DFT results

low-density amorphous structure of InGaZnO4 at 5.53 grams per cubic centimetre, O atom (bonded to 2 In and 1 Ga; 3.83 Å from the defect) at interstitial H (charge +1; as a hydroxyl; nearest metals Ga at 2.3 Å, Zn at 2.6 Å, Zn at 2.7 Å, Ga at 2.9 Å and In at 3.1 Å) by r2SCAN (remark: not checked against measurements; a learned potential made the glass; without the cell's charged background, about 0.2 eV higher per unit of positive charge; with the core hole its sign may differ) => initial-state O 1s binding-energy shift (relative to its element's mean in the defect-free film) -0.35 eV, initial-state O 1s binding-energy shift (relative to the same atom without the defect) 0.06 eV